| formula | symmetry | case | method | remark | result |
|---|---|---|---|---|---|
| amorphous In-Ga oxide (In:Ga = 2:1) | - | In atom (bonded to 5 O; to 6 O without the defect; 2.45 Å from the defect) at an O vacancy (charge 0; the missing O was bonded to 1 In and 2 Ga; nearest metals Ga at 2.0 Å, In at 2.1 Å, Ga at 2.3 Å, In at 2.4 Å and In at 3.2 Å) | r²SCAN | not checked against measurements; a learned potential made the glass; with the core hole its sign may differ | initial-state In 1s binding-energy shift (relative to its element's mean in the defect-free film) -0.07 eV; initial-state In 1s binding-energy shift (relative to the same atom without the defect) 0.32 eV |
| reaction RuO(PhEt)* → RuO* + PhEt* on Ru(0001) | - | PhEt: ethylbenzene | optB88-vdW//rev-vdW-DF2 | the same calculation in rev-vdW-DF2 missed its lab check; DFT didn't follow the whole path; an earlier saddle may be higher | activation barrier from the adsorbed reactant 0.77 eV |
| 4H-SiC | - | interstitial Ir atom, spin magnetic moments of 0 and 1 μB in charge states +3 and +2, respectively | HSE06 | one charge is never the lowest (negative U); such values missed their lab check | emission width at 0 K (hole capture at charge +2) 0.43 eV |
| amorphous indium gallium zinc oxide with an atomic ratio of In:Ga:Zn = 2:1:3 | - | O atom (bonded to 2 In, 1 Ga and 1 Zn at 1.91 to 2.27 Å), melt-quench model no. 2, without defects | LAK on r²SCAN geometries | such values missed their lab check; a learned potential made the glass | quadrupole coupling C_Q of ¹⁷O 2.35 MHz |
| the reaction MoO* → Mo* + O* on Mo(110) precovered with 7.1 C per nm² | - | 1.12 nm² cell | rev-vdW-DF2 | this method puts whole depositions too far uphill; the surface itself rearranges; the layer rearranges into a higher form than its reference, and a lower one may exist; the layer rearranges into a lower form than its reference; the layer has a lower arrangement that the search missed; the search may have missed a lower arrangement of the layer; may include a further rebuilding of the surface | reaction energy (each species adsorbed separately) -0.01 eV |
| Si–C bond cleavage in the low-k organosilicate cluster model SiF3–CH3 by F⁻ with NH4⁺ in aqueous solution | - | with 3 extra waters treated explicitly, 1 mol L⁻¹ preassembled etchant, via an associative path other than the lowest path identified | PBE0-D3(BJ)/SMD//B3LYP-D4 | this method missed its lab check | Gibbs energy barrier at 25 °C (largest rise from the reactants or any minimum reached first) 128.4 kJ/mol |
| third transition state in the aqueous cleavage of the Ge-Si bond of Ge(SiH3)2(OH)-SiH3 (a cluster model of SiGe) by F⁻ | - | 3 further explicit waters, etchant at 1 mol/L, associative path; at this point: H transfer | ωB97M-V/SMD//B3LYP-D4 | - | intrinsic atomic orbital charge on the central Ge 0.87 e; intrinsic atomic orbital charge on the leaving Si -0.01 e |
| clean monoclinic HfO2(-111) | - | ordered monolayer of the thiol C12H10S (R-SH → RS* + H*, R = biphenyl-4-yl, H* on a surface anion), areal density 2.29 nm⁻², 1-molecule supercell | rev-vdW-DF2 | not checked against measurements | reaction energy per molecule (from the uncoated surface and the gas, negative if favourable) -2.33 eV; reaction energy per area (from the uncoated surface and the gas, negative if favourable) -5.3 eV/nm² |
| SiMeCl3 adsorbed on hydroxylated α-Al2O3(0001), with 15.3 bridging OH per nm² | - | not dissociated, surface concentration 0.73E14 cm-2 | r²SCAN+rVV10 | not checked against measurements | adsorption energy (negative if bound) -0.53 eV |
| free-standing SnO2(110) thin film (rutile, P42/mnm, 4 cation layers) | - | 2×1 in-plane cell, NH takes the place of 2 of the oxygen atoms per 43 Å² of each surface | r²SCAN on r²SCAN+rVV10 geometries | not checked against measurements | surface energy (mean of both faces, relative to the crystal and free NH3 and H2O at 0 K) 1.51 J/m2; energy relative to the bulk rutile (P42/mnm) phase and free NH3 and H2O at 0 K 506.2 meV per cation; energy change from the bare film (per O replaced by NH, taking up NH3 and giving off H2O, negative if favorable) 0.276 eV |
| gas-phase dissociation Re(NMe2)⁺ → Re + NMe2⁺ | - | - | ωB97M-V//ωB97X-D3(BJ) | not checked against measurements; a ground state's spin is unsure; the ion is taken intact, though it has a lower isomer | dissociation energy at 0 K 4.04 eV |
| amorphous SiN:H network in which H makes up 20% of the atoms (Si44N62H26 cell) | - | one H2O molecule, most favorable site in one cell, center to nearest glass atom 2.12 Å before insertion, shortest contact after insertion 1.88 Å for H–N | PBE0-D3(BJ) on r²SCAN+rVV10 geometries | not checked against measurements; the glass is a bond-switching model; for the intact gas, which may also react with the glass | solution energy (from the free gas, negative if bound) -0.39 eV |
| (Sr, Hf)-codoped w-GaN with Sr on 12.5% and Hf on 12.5% of cation sites | - | fully relaxed, single Ga36Sr6Hf6N48 SQS | PBEsol | the same calculation in r2SCAN+rVV10 missed its lab check | optical permittivity perpendicular to c 6.51; optical permittivity along c 6.66 |
| GaAs | - | Ga-on-As antisite defect, charge -1, spin 1/2, about C3v symmetry, nucleus: As with 4 Ga at 2.45 to 2.46 Å, 8.09 Å from the atom with the most spin, mean of 3 alike | r²SCAN on HSE06 geometries | - | quadrupole coupling eQVzz/h of ⁷⁵As 2.75 MHz; net spin on the atom (in its Voronoi cell) 0.016 electrons |
| cubic Au | #225 | migration of a substitutional Cu impurity atom into a neighboring V_Au, migration path of 2.92 Å, initial-to-final site vector (0, 0.5, 0.5) in crystal coordinates | LAK + a wind-force scattering model | the same calculation in r2SCAN missed its lab check | electron-wind coefficient K, the wind's effective charge times the resistivity (negative if pushed along the electron flow) (current along the jump) -46 μΩ cm |
| P2* → 2 P* on the Si-terminated (10-12) surface of TaSi2 | - | - | rev-vdW-DF2 | this method missed its lab check; the surface itself rearranges | activation barrier from the adsorbed reactant 0.61 eV |
| rhombohedral ZnInGaO4 | #160 | Ti replacing Ga | DD-RSH-CAM | a further charge may be stable; this method missed its lab check | highest stable charge 1 e; lowest stable charge 0.00 e |
| single Cu atom adsorbed on W(100) | - | - | PBEsol | the same calculation in r2SCAN+rVV10 missed its lab check on metal adatoms | adsorption energy from the free atom (negative if bound) -4.313 eV |
| H scission step BHOC(CF3)(CHC(CF3)(O))* → BOC(CF3)(CHC(CF3)(O))* + H* on the (111) facet of Ir | - | - | RPBE//rev-vdW-DF2 | the barrier may be too low, as DFT didn't follow the whole path | activation barrier from the adsorbed reactant 0.37 eV |
| initially bare Rh(100), after adsorbing 13.9 O per nm² | - | reaction H2O(g) → O(surface) + H2(g), 1.15 nm² cell | RPBE//r²SCAN+rVV10 | r2SCAN+rVV10 missed its lab check; a rebuilt layer, which a real surface needn't reach | mean reaction energy (from zero up to this coverage) 1.18 eV |
| the reaction Co(CO)4* → Co(CO)3* + CO* on Co(0001) | - | - | rev-vdW-DF2 | this method missed its lab check; a ligand is bound by another atom than usual; it probably has a faster way to split; further bonds break past the saddle | activation barrier from the adsorbed reactant 0.24 eV |
| hydroxylated monoclinic ZrO2(-111), with 4.5 bridging OH per nm², after replacing 1.5 OH per nm² by Cl | - | reaction OH(surface) + HCl(g) → Cl(surface) + H2O(g), 1.33 nm² cell | RPBE//r²SCAN+rVV10 | not checked against measurements | mean reaction energy (from zero up to this coverage) -0.52 eV; mean reaction energy (from 0.8 per nm² up to this coverage) -0.49 eV |
| added Mo atom in a-Zn2SiO4 | - | most stable site in each amorphous cell, cell-averaged | r²SCAN | not checked against measurements; a learned potential made the glass; an electronic state is unsure; a charge between them is left out, as it didn't stay on the guest | transition level above valence band (+3/+1) 1.95 eV |
| (101) surface of α-cristobalite SiO2 with a single-silanol density of 4.9 nm⁻² | - | N atom (in C6H17N2OZr; bonded to 2 C and Zr; one of 2 alike) of the adsorbed product of the step O-Zr(NEtMe)3* + H2O → O-Zr(NEtMe)2(OH)* + HNEtMe (earlier: Zr(NEtMe)4 binds at O-H and loses NEtMe as HNEtMe), coverage = 0.61/nm2 | r²SCAN on r²SCAN+rVV10 geometries | the product may have lower forms | Bader charge of N (ground state) -1.29 e; Bader charge of N (with the core hole, counting its charge) -1.21 e; adsorbate's gain of Bader electrons with the core hole (which overstates the charge transfer) 0.12; range of the initial-state N 1s shifts over the like atoms (highest less lowest) 0.20 eV |
| amorphous indium gallium zinc oxide with an atomic ratio of In:Ga:Zn = 2:2:1 | - | Ga atom (bonded to 5 O at 1.84 to 2.24 Å), melt-quench model no. 1, without defects | HSE06 on r²SCAN geometries | such values missed their lab check; a learned potential made the glass | quadrupole coupling C_Q of ⁷¹Ga -18.8 MHz |
| polar Pca2₁ phase of Hf0.5Zr0.5O2 with 6.25 cat.% La and compensating vacancies on 1.56% of O sites | - | (001) film, equibiaxial strain +3%, one SQS realization, cell contents Hf15Zr15La2O63 | HSE06 on r²SCAN+rVV10 geometries | not checked against measurements | theoretical band gap (counting any defect levels) 4.92 eV |
| Si2N2O | Cmc21 | C on N's site, charge 0, spin 1/2, about C1 symmetry, nucleus: Si with 1 O at 1.62 Å, 2 N at 1.72 to 1.73 Å and 1 C at 1.81 Å, 1.81 Å from the atom with the most spin | PBEsol on HSE06 geometries | the isotropic part lacks core polarization | isotropic ²⁹Si hyperfine coupling a 28.3 MHz; axial ²⁹Si hyperfine coupling b (A∥ = a + 2b) -1.10 MHz |
| two-atom system of uncharged C and Zr in free space | - | zero of energy at infinitely separated atoms, lowest electronic state obtained | scalar-relativistic MP2 | not checked against measurements | interaction energy (0.4 Å apart) 980.4 eV; interaction energy (0.45 Å apart) 709.0 eV; interaction energy (0.5 Å apart) 526.2 eV; interaction energy (0.6 Å apart) 306.1 eV; interaction energy (0.7 Å apart) 182.2 eV; interaction energy (0.8 Å apart) 107.1 eV |
| amorphous In-Ga oxide (In:Ga = 1:5) | - | Ga atom (bonded to 4 O; 3.64 Å from the defect) at an O vacancy (charge 0; the missing O was bonded to 3 Ga; nearest metals Ga at 1.5 Å, Ga at 1.8 Å, Ga at 2.1 Å, Ga at 3.2 Å and Ga at 3.5 Å) | LAK on r²SCAN geometries | such values missed their lab check; a learned potential made the glass | quadrupole coupling C_Q of ⁷¹Ga -20.0 MHz |
| two-atom system of uncharged Tc and I in free space | - | spin-polarized (unrestricted), lowest state found | scalar-relativistic r²SCAN | - | net number of unpaired spins (0.8 Å apart) 2; net number of unpaired spins (0.9 Å apart) 2; net number of unpaired spins (1 Å apart) 2; net number of unpaired spins (1.1 Å apart) 2; net number of unpaired spins (1.2 Å apart) 2; net number of unpaired spins (1.3 Å apart) 2 |
| 4H-SiC (P63mc) with Ga on 2.08% of the C sites (1.0×10²¹ cm⁻³) | - | periodic array of neutral dopants, site beside 4 Si (hexagonal), at the undoped r2SCAN lattice, site symmetry 3m, no spin-orbit coupling | TASK on r²SCAN geometries | not checked against measurements; another form is close in energy, and other methods may prefer it; the valence band edge is ill-defined | theoretical mean energy of the lowest minority-spin impurity band in the gap (above the valence band edge) 0.78 eV; theoretical bottom of the lowest minority-spin impurity band in the gap (above the valence band edge) 0.76 eV; theoretical top of the lowest minority-spin impurity band in the gap (above the valence band edge) 0.80 eV; filling of the lowest minority-spin impurity band in the gap 100 %; share on Ga of the lowest minority-spin impurity band in the gap 30 %; share on Ga's neighbors of the lowest minority-spin impurity band in the gap 25 % |
| tetragonal (P42/nmc) ZrO2 with Fe on 6.25% of the cation sites and compensating vacancies on 1.56% of the O sites | - | stress-free, one quasi-random Zr30Fe2O63 cell | r²SCAN+rVV10 | - | effective coordination number of Fe 4.2; mean bond length of Fe 1.950 Å; effective coordination number of Zr 6.7; mean bond length of Zr 2.152 Å; effective coordination number of O 3.3; mean bond length of O 2.140 Å |